DFT results

[SevenNet-l3i5 (machine-learned potential)] tetragonal SrSnO3 (I4/mcm): formation energy = -2.2 eV/atom
[r2SCAN] 4H-zinc monosulfide, P63mc starting geometry (form 1): formation energy = -1.0 eV/atom; vs observed: ZnS (sphalerite, F-43m): formation enthalpy -202.9 kJ/mol (298 K)
[SevenNet-l3i5 (machine-learned potential)] Ni2CsSe2 (I4/mmm) (remark: doubtful: it relaxed to a cell whose proportions differ from the given one's by over 8%): formation energy = -0.5 eV/atom
[PBE+U] quadruple perovskite NaMn7O12 (Im-3): formation energy = -2.0 eV/atom